Calculations on gas-phase protolytic ligand exchange between MoF₆ and HN(CH₃)₂ forming Mo(N(CH₃)₂)F₅ and HF with ωB97X-D3(BJ) yield a molar reaction entropy Δ_rS at T = 298 K and p = 1 bar of 2.8 J/(mol K).

With ωB97X-D3(BJ), we obtain for the oxidative addition reaction Pt(CH₃)₂ + HF → PtH(CH₃)₂F in the gas phase a molar reaction entropy Δ_rS at T = 298 K and p = 1 bar of -128.5 J/(mol K) and a zero-point energy difference (products minus reactants) of 8.4 kJ/mol.

Calculations on the gas-phase reaction Ni(tmeda)Cl₂ + F → Ni(CH₃N(CH₂)CH₂CH₂N(CH₃)CH₃)Cl₂ + HF (tmeda: tetramethylethylenediamine) with ωB97X-D3(BJ) (remark: spin-contaminated) yield a molar reaction entropy Δ_rS at T = 298 K and p = 1 bar of 15.5 J/(mol K) and a zero-point energy difference (products minus reactants) of -8.6 kJ/mol.

Calculations on the gas-phase oxidative addition TaHCp2 + SiH4 → TaH2(SiH3)Cp2 with ωB97X-D3(BJ) yield a molar reaction entropy Δ_rS at T = 298 K and p = 1 bar of -163.5 J/(mol K) and a zero-point energy difference (products minus reactants) of 14.8 kJ/mol.

With ωB97X-D3(BJ), we obtain for the gas-phase reaction HfCpCl3 + Si(NH2)(OSiH3)3 → Hf(NHSi(OSiH3)3)CpCl2 + HCl (second reactant: a molecular model of an amino group on oxide; surface modeled: silicon oxynitride) (remark: the new group bends back onto the metal, which a surface may not allow) a molar reaction entropy Δ_rS at T = 298 K and p = 1 bar of -88.0 J/(mol K) and a zero-point energy difference (products minus reactants) of -7.1 kJ/mol.